Calculations on a neutral selenium-on-tellurium antisite (site 4 of 4) in TaWSe2Te2 in P3m1 (36-atom host supercell, chemical potentials taken from the elemental phases) with SevenNet-l3i5 (machine-learned potential) (remark: doubtful: it includes the strain energy of another functional's geometry) yield a defect formation energy of -0.6 eV.
With MACE-MPA-0 (machine-learned potential), we obtain for a neutral missing scandium atom in ScZrSi in P4/nmm (24-atom host supercell, chemical potentials taken from the elemental phases) a defect formation energy of 3.1 eV.
Calculations on a neutral N vacancy in V3GaN in Cmcm (30-atom cell, from the pure elements) with r2SCAN yield a defect formation energy of 3.5 eV.
Calculations on a neutral missing tin atom in PbSnSeTe in P2/m (32-atom host supercell, chemical potentials taken from the elemental phases) with r2SCAN yield a defect formation energy of 0.7 eV.